Q: What does r2SCAN give for CrMnRh4Al2 (P4/mmm, #123)?
A: The mean Bader charge (Cr) is 0.98 e, the mean Bader charge (Mn) is 0.85 e, the mean Bader charge (Rh) is -1.42 e and the mean Bader charge (Al) is 1.92 e.

Task: estimate the r2SCAN result for Rb2ZrSi2O7 (P21/m, #11).
Answer: distance to the next valence band 0.01 eV

Q: What does r2SCAN give for Hf3Zr (Pmm2, #25)?
A: The nearest neighbours (Hf–Hf) is 3.14 Å and the nearest neighbours (Hf–Zr) is 3.14 Å.

Task: estimate the r2SCAN+rVV10 result for K2HgZrI6 (R3, #146).
Answer: volume 43 Å³ per atom